* ScPdAl in #62: r²SCAN 450 nm reflectance 51 %, 550 nm reflectance 58 %, 633 nm reflectance 58 %, 650 nm reflectance 58 %